- Cd5S3SeTe (R3m), (11-20) surface, 8.5 Å film: DFT (r2SCAN) conduction band minimum below the vacuum level 4.1 eV
- Pb5Se4Te (100) surface (C2/m, No. 12), 12.6 Å film: HSE06@PBE calculated E_g 1.1 eV
- BVS4 (I-4), (100) surface, 12.6 Å film: DFT-PBEsol calculated E_g 0.0 eV
- InGa3AsPSb2 (Cm): AM05 average volume per atom 26 Å³/atom
- WSSe (P-3m1, No. 164), atomically thin sheet, 3 layers: PBE+D3(BJ) average nearest-neighbor distance 2.453 Å, separation of the outermost nuclei along the surface normal 15.75 Å, mean interlayer spacing ⟨d⟩ 6.246 Å
- Ag2PdO2 (010) surface (Immm, No. 71), 6.8 Å film: DFT-PBE specific surface energy 0.7 J/m²
- zinc blende ZrC, neutral zirconium monovacancy, 32-atom cell, C-rich: DFT-PBEsol (remark: doubtful: it includes the strain energy of another functional's geometry) defect formation enthalpy ΔH_f 7.6 eV
- AlNbCo6 (P4/mmm), neutral Al-on-Nb antisite, 32-atom cell, from the pure elements: DFT (r2SCAN) (remark: doubtful: it includes the strain energy of another functional's geometry) defect formation enthalpy ΔH_f -0.6 eV